According to r2SCAN+rVV10, a T-phase (P4mm) PbTiO3 (001) layer between two grounded Pt (001) contacts (17 cation planes thick, ending in PbO, fcc Pt strained to fit the film, single domain, with Ba in place of all the outermost cations at its top interface, polarized away from the top interface, planes counted from the interface that the polarization points away from) (remark: not checked against measurements; an interface reacted) has a mean Bader charge per cation in cation plane 13 of 1.43 e, a mean Bader charge per cation in cation plane 14 of 2.29 e, a mean Bader charge per cation in cation plane 15 of 1.43 e, a mean Bader charge per cation in cation plane 16 of 2.29 e and a mean Bader charge per cation in cation plane 17 of 1.18 e.
At the r2SCAN-D4//ωB97X-D3(BJ) level, gaseous RuO2(OH)⁺ (singlet, cation of: hydroxodioxoruthenium) shows a ΔE_elec(triplet − singlet) of 0.06 eV.
According to r2SCAN, the beta-Sn twin boundary with twin plane (211) (remark: this method missed its lab check; r2SCAN puts another bulk phase lower; a lower structure may exist; may depend on the cell's size; sensitive to the k-points) has a grain boundary energy of 0.123 J m⁻² and a V_exc/A of 0.11 Å.
At the HSE06 + Boltzmann transport with a constant relaxation time level, φ-AgIn2 (r2SCAN lattice parameters and atomic positions) (remark: the same calculation in r2SCAN missed its lab check on Hall coefficients for a constant mean free path; the mean Hall coefficient's sign depends on the scattering that is assumed) shows an initial slope dρ_H/dB of the ordinary Hall resistivity for B ∥ a at 295 K (negative if electron-like) of -0.331 ×10⁻¹⁰ m³/C, an ordinary Hall coefficient R_0 in the low-field limit (T = 295 K, H ∥ c, negative for electrons) of -1.10 ×10⁻¹⁰ m³/C and an ordinary R_H at 295 K (low-field limit, directional average, negative if electron-like) of -0.587 ×10⁻¹⁰ m³/C.
According to HSE06-D3(BJ)//r2SCAN+rVV10, the reaction O-H* + HfCpCl3 → O-HfCl3* + CpH (HfCpCl3 = trichloro(cyclopentadienyl)hafnium) on Cu2O(100) with 5.6 bridging OH per 100 Å² (model for the native oxide on copper) (supercell area of 1.43 nm²) (remark: r2SCAN+rVV10 missed its lab check on barriers; includes a rearrangement of the surface) has a ΔE‡ (from the adsorbed state) of 1.15 eV.
According to r2SCAN+rVV10, the reaction O-H* + SiMe3(NHSiMe3) → O-SiMe3* + SiMe3(NH2) (first ligand exchange) on α-cristobalite SiO2(101) with 4.9 single Si-OH groups per nm² (surface supercell of 1.63 nm²) (remark: not checked against measurements) has a reactant adsorption energy (negative if bound) of -0.93 eV, a reaction energy after desorption of the gaseous product, relative to the separated reactants of -0.74 eV, a reaction energy at the most stable site found, from separated reactants to separated products of -0.83 eV, a ΔE_rxn from the separated reactants to the adsorbed products, prior to desorption of -1.30 eV and an energy cost of desorbing the gaseous product from the surface of 0.56 eV.
At the r2SCAN level, grain-boundary Zn in fcc Cu, S11 (113)[1-10] symmetric tilt boundary (0.85 nm² per solute atom) (remark: not checked against measurements) shows a FS segregation energy with the solute in its most stable site on either fracture surface, substitutional site in bulk Cu as zero (negative = bound) of -0.32 eV.
According to transition-state theory on rev-vdW-DF2//r2SCAN+rVV10, the reaction N-[C3H7Cl2Si]* + Ru(EtCp)2 → N-Ru(EtCp)* + [C3H7Cl2Si]EtCp (Ru(EtCp)2 = bis(ethylcyclopentadienyl)ruthenium) at a full inhibitor layer of trichloro(propyl)silane (bound by Si(nPr)Cl3 + H* → SiC3H7Cl2* + HCl; 2.6 per nm²), less one molecule per cell, on amorphous Si3N4 surface with 4.3 NH2 nm⁻² and 4.3 NH nm⁻² (cell footprint 1.16 nm², gas pressure set to 10 Pa) (remark: not checked against measurements; a spectator ligand has slipped on or left its metal; from a constrained structure, not a true saddle; its edge-sharing tetrahedra may be unusually reactive; one patch of a glass that a learned potential made; the separated products may be too high; the slab has a lower form; with estimated vibrations) has a common logarithm of the net per-site reaction rate in s⁻¹ at 150 °C, competition from other reactions ignored of -37.5, a common logarithm of the net per-site reaction rate in s⁻¹ at 250 °C, competition from other reactions ignored of -30.6 and a common logarithm of the net per-site reaction rate in s⁻¹ at 350 °C, competition from other reactions ignored of -25.9.